Simulation summary

- Zn4SSeTe2 (Cm): DFT-HSE06 calculated band gap 1.36 eV
- SnZn2GeN4 (Pc): DFT-HSE06 calculated band gap 2.23 eV
- AsTe2 (C2/m), strained +1.5% in shear between [001] and [010]: DFT (LDA) (remark: without LO-TO splitting) highest zone-center phonon frequency 195 cm-1
- In2Ga2S5Se (C2), -4.5% uniaxial strain along [100], other dimensions held: DFT-PBEsol (remark: without LO-TO splitting) highest zone-center phonon frequency 375 cm-1
- AlB2P2As (I-4m2), biaxially strained by +2% in the (001) plane: AM05 volume 15.4 Å³/atom
- InAlO3 (R3m): MVS (remark: doubtful) hole mass (harmonic mean over directions) 1.523 m_e
- YSc3Hf4Ag4 (Cm): r²SCAN+SOC density of states within about 0.4 eV of the Fermi level 0.811 states/eV per atom
- Sn3CuSr (I4mm), constrained to the SrCuGe3 lattice: DFT-PBEsol density of states within about 0.2 eV of the Fermi level 0.193 states/eV per atom, Drude plasma energy (mean over directions) 5.242 eV, Drude plasma energy (in the basal plane) 6.166 eV, Drude plasma energy (along c) 2.527 eV, resistivity times mean free path, ρλ (mean over directions) 21.29 10⁻¹⁶ Ω m², resistivity times mean free path, ρλ (in the basal plane) 15.97 10⁻¹⁶ Ω m²
- Ga2Ge2O7 (Fd-3m): DFT-HSE06 volume 9.5 Å³/atom
- CaMg3 (Fm-3m), constrained to the Mg3La lattice: DFT-r2SCAN density of states within about 0.2 eV of the Fermi level 0.534 states/eV per atom, mean Fermi velocity 6.811 10⁵ m/s, Drude plasma energy (mean over directions) 5.018 eV, resistivity times mean free path, ρλ (mean over directions) 15.19 10⁻¹⁶ Ω m²
- GaB3N2P2 (Imm2): GFN1-xTB (tight binding) lowest optical phonon at the zone centre (negative if imaginary) -144.3 cm⁻¹
- TiRu2RhAl2 (Cmmm): r²SCAN+SOC volume 13.6 Å³/atom
- Zn6In2N (Fm-3m): HISS volume 15.9 Å³/atom
- awaruite (FeNi3), biaxially strained by +2.4% in the (001) plane: DFT-PBEsol net magnetic moment 1.19 μB/atom; vs experiment: unstrained FeNi3 (Cu3Au type, Pm-3m): saturation moment per atom 1.2 μB (ordered, approximate)
- silicon(IV) selenide (I-42d): DFT-PBEsol mean lattice thermal conductivity at 300 K 4.526 W/(m K), lattice thermal conductivity across the c axis at 300 K 4.163 W/(m K), lattice thermal conductivity along the c axis at 300 K 5.251 W/(m K), mean lattice thermal conductivity at 300 K with a single isotope of each element 4.702 W/(m K)
- AlGa2In2Sb5 (I-4m2): DFT-PBEsol shear modulus (Hill average) 25.45 GPa, Young's modulus (Hill average) 64.83 GPa, elastic constant C11 86.02 GPa, elastic constant C12 21.16 GPa, elastic constant C13 35.99 GPa, elastic constant C33 71.14 GPa
- TaWSe2Te2 (P3m1), +0.5% biaxial strain in the (0001) plane: r²SCAN+rVV10 strain normal to the (0001) plane -0.203 %
- In2AuPt5 (I4/mmm): DFT-PBEsol elastic constant C44 87.11 GPa, Poisson's ratio (Hill average) 0.354, longitudinal speed of sound in a polycrystal 4.134 km/s, transverse speed of sound in a polycrystal 1.965 km/s, elastic Debye temperature 260.2 K
- PtNb4 (Fmmm): DFT-PBEsol lowest optical phonon at the zone centre (negative if imaginary) 48.43 cm⁻¹
- Sb4S2Te3Se (Pm): PET-MAD-S 1.6+D3(BJ) (machine-learned potential) bulk modulus 26 GPa
- barium metastannate (Pnma): DFT-r2SCAN highest zone-centre vibration of the computed cell 692.9 cm⁻¹
- strontium orthoplumbate (I4/mmm): AM05 hole mass (harmonic mean over directions) 1.405 m_e
- InLa2Ca (P4/mmm): DFT (LDA) density of states within about 0.2 eV of the Fermi level 1.411 states/eV per atom, mean Fermi velocity 2.545 10⁵ m/s
- PbLiNa2 (F-43m): DFT-PBEsol density 4.348 g/cm³, mean distance to the nearest neighbour 3.184 Å, lattice constant a 7.352 Å, mean distance from the Li site to its 8 nearest neighbours 3.184 Å